compound	space group	case	method	remark	result
AuCd	R-3m	on the lattice of AuAg	DFT (LDA)	-	density of states within about 0.2 eV of the Fermi level 0.271 states/eV per atom; mean Fermi velocity 12.40 10⁵ m/s
ruthenium dinitride	Pnnm	ε_[001] = +1.5%, uniaxial	DFT (PBEsol)	doubtful: the average over energy may be far from the value at the Fermi level itself, and can even change the other way	density of states within about 0.2 eV of the Fermi level 0.409 states/eV per atom
HfTaNb	Imma	-	hybrid DFT (HSE06)	-	lowest optical phonon at the zone centre (negative if imaginary) 31.62 cm⁻¹
RbLiCdS$_2$	I$\bar{4}$m2	-	hybrid DFT (HSE06)	-	calculated smallest direct gap 3.047 eV